formula  system  method  remark  segregation energy from its most stable site in bulk Cu (negative if bound) (most stable site) [eV]
Al at the coherent twin boundary of a Σ3 (111)[1-10] symmetric tilt bicrystal of fcc Cu  1.51 solute atoms per nm²  RPBE  the same calculation in r2SCAN missed its lab check; the solute's site lies off the boundary plane  0.00